HfSn2S6 (space group P-3m1) by an optimally tuned hybrid (PBE-based) -> SR exact-exchange weight from optimal tuning 28.7 %, position variance ⟨r²⟩ − ⟨r⟩² of the tuning Wannier function 2.34 Å²
chalcopyrite CuGaTe2 (space group I-42d) by an optimally tuned hybrid (PBE-based) -> SR exact-exchange weight from optimal tuning 30.0 %, position variance ⟨r²⟩ − ⟨r⟩² of the tuning Wannier function 3.19 Å²
Ag2S (space group Cmcm) by an optimally tuned hybrid (PBE-based) -> SR exact-exchange weight from optimal tuning 21.9 %, position variance ⟨r²⟩ − ⟨r⟩² of the tuning Wannier function 2.63 Å²
antiperovskite Li3OBr (space group Pm-3m) by an optimally tuned hybrid (PBE-based) -> SR exact-exchange weight from optimal tuning 30.8 %, position variance ⟨r²⟩ − ⟨r⟩² of the tuning Wannier function 3.06 Å²